Calculated properties

compound; space group; method; result
cubic inverse perovskite Sr3GeO; -; r²SCAN+rVV10; "mean Bader atomic volume of strontium 20.1 Å³; mean Bader atomic volume of germanium 50.8 Å³; mean Bader atomic volume of oxygen 15.7 Å³"
Ca2Si9B36C; Cm; r2SCAN meta-GGA; "mean Bader atomic volume of calcium 11.9 Å³; mean Bader atomic volume of silicon 13.2 Å³; mean Bader atomic volume of boron 9.2 Å³; mean Bader atomic volume of carbon 14.7 Å³"